DFT results

Compound, Symmetry, Case, Theory, Remark, Result
protolytic elimination of CH3CHCH2 from Ir(CH2CHCH2)(CO)3 + HCl to form IrCl(CO)3 in the gas phase, -, -, r2SCAN-D4//ωB97X-D3(BJ), "the same calculation in ωB97M-V missed its lab check on activation energies; part of the path wasn't followed, so the barrier may be higher", enthalpy of the singlet transition state relative to the separated reactants at 298 K 15.5 kJ mol⁻¹
face-centered cubic Cu(100) coated with a thin melt-quenched Al2O3 film, -, "overlayer of 49 atoms/nm², configurational average (n = 2), 102 Å² surface supercell", LAK + Boltzmann transport, the same calculation in r2SCAN missed its lab check; a learned potential made the layer, "diffuse scattering fraction 1 - p (0 for specular scattering) 0.512; surface-scattering contribution to the resistivity–thickness product per surface, thick-film limit 5.83 μΩ cm nm"
zinc-blende AlAs, F-43m, "interstitial Fe, neutral, 2 unpaired electrons, 1e20 defects/cm³", r2SCAN + T-matrix and Boltzmann transport, this method missed its lab check; leaves out scattering by the defect's spin or reorientation, ⟨τph-def⁻¹⟩ at 0.5 THz (IFC perturbation only) 0.0040 ns⁻¹; ⟨τph-def⁻¹⟩ at 1 THz (IFC perturbation only) 0.066 ns⁻¹; ⟨τph-def⁻¹⟩ at 1.5 THz (IFC perturbation only) 0.39 ns⁻¹; ⟨τph-def⁻¹⟩ at 2 THz (IFC perturbation only) 1.9 ns⁻¹; ⟨τph-def⁻¹⟩ at 3 THz (IFC perturbation only) 22 ns⁻¹; ⟨τph-def⁻¹⟩ at 4 THz (IFC perturbation only) 23 ns⁻¹
tetragonal perovskite BTO, -, "substitutional arsenic impurity at the oxygen site, site 1b, first shell 2 × Ti at 2.05 Å on average, in the dopant's best-case growth limit, with As at -0.18 eV and O at -4.18 eV versus their elemental reference phases", r2SCAN with HSE06 band edges, the perfect host is probably unstable at 0 K; not checked against measurements, defect formation energy E^f for a mid-gap Fermi level 2.38 eV